Calculated properties

MoNbTaP3 (space group Amm2), Zr replacing Nb, 1-in-5 replacement by HSE12s -> density of electronic states g(E) within roughly 0.4 eV on either side of the Fermi level 0.220 states/eV per atom
AlAg7 (space group Fm-3m) by hybrid DFT (HSE06) (remark: doubtful) -> density of electronic states g(E) within roughly 0.4 eV on either side of the Fermi level 0.199 states/eV per atom
ordered Cd0.6Hg0.4S0.4Te0.6 (space group R3m) by DFT-PBEsol -> volume 30 Å^3/atom
Au2SmSi2 (space group I4/mmm), (100) surface plane, film thickness 4.3 Å by DFT-PBEsol -> density of electronic states g(E) within roughly 0.2 eV on either side of the Fermi level 2.592 states/eV per atom, spin polarization P close to the Fermi level 76.76 %, maximum site-projected spin moment 5.676 μ_B